First-principles data

Formula, Symmetry, Case, experiment, Method, Remark, Result
monoclinic ordered Mg0.5Zn0.5Br2, P2/m, "2D sheet, 2 layers", -, PBE+D4, -, "calculated direct gap Eg,dir 3.510 eV"
trigonal Ga2AlBi3, P3m1, "neutral aluminum vacancy (V_{Al}), 24-atom cell, from the pure elements", -, SevenNet-0 (machine-learned potential), -, defect formation enthalpy ΔHf 0.79 eV
cubic SnS2, Fd-3m, -, SnS2 (P-3m1): formation enthalpy = -153.6 kJ/mol (298 K), r²SCAN+D3(BJ), doubtful: it includes the strain energy of another functional's geometry, formation energy -0.58 eV per atom
rhombohedral MnBi2Te4, R-3m, "neutral tellurium vacancy (V_{Te}) (next to 3 Bi), 28-atom cell", -, DFT-LDA, -, net spin magnetisation per cell 20 μB; largest single-site spin moment (m_max) 4.095 μB